DFT results

- theta-Al2O3 (C2/m), +0.8% uniaxial strain along [100]: MS2 calculated band gap 5.1 eV [experimental value: unstrained Al2O3 (θ, C2/m): band gap = 7.4 eV]
- ZnGeN2 (R-3m): SevenNet-l3i5 (machine-learned potential) formation energy 0.2 eV per atom